{"compound": "orthorhombic dimolybdenum carbide", "system": "reaction: uptake_O2", "method": "the RPA on a reaction (on r2SCAN's orbitals)", "−ΔE_RPA for O2 uptake [eV per molecule]": 5.84}
{"compound": "BaSrZnP2", "space_group": "Cmc21", "system": "reaction: uptake_O2", "method": "the RPA on a reaction (on r2SCAN's orbitals, with some energies from r2SCAN+rVV10)", "remark": "with the correction of another form of a product", "−ΔE_RPA for O2 uptake [eV per molecule]": 8.59}
{"compound": "ZrVSi", "space_group": "P4/nmm", "system": "reaction: uptake_O2", "method": "the RPA on a reaction (on r2SCAN's orbitals)", "−ΔE_RPA for O2 uptake [eV per molecule]": 10.09}